Calculated properties

Crystal	Symmetry	Theory	Result
Zn2CoY3	No. 123	HSE06	heat of formation -0.4 eV atom⁻¹
GdGaO3	R-3c	MACE-MPA-0 (machine-learned potential)	cell volume per atom 11 Å³/atom
Y4ZrScZn6	C2/m	SevenNet-l3i5 (machine-learned potential)	heat of formation -0.3 eV atom⁻¹
BiZn2SbO6	No. 148	r2SCAN+D3(BJ)	heat of formation -1.5 eV atom⁻¹
Pt3CdO6	No. 65	BEEF-vdW	theoretical E_g 0.3 eV
ordered Mg0.25Zn0.75Se	No. 215	LDA	m_h* (harmonic average over directions) 0.268 m_e; G_H 25.45 GPa; VRH Young's modulus 67.58 GPa; elastic constant C11 86.47 GPa; elastic constant C12 54.88 GPa
ordered CuGaS0.5Te1.5	No. 5	HSE06	cell parameter a 12.95 Å; unit-cell parameter b 5.909 Å; c-axis lattice parameter 5.877 Å; ρ 5.606 g/cc; mean NN distance 2.434 Å; conventional unit cell angle β 116.1 °
CdPbSe2	No. 115	PET-OMat-S (machine-learned potential)	heat of formation -0.5 eV atom⁻¹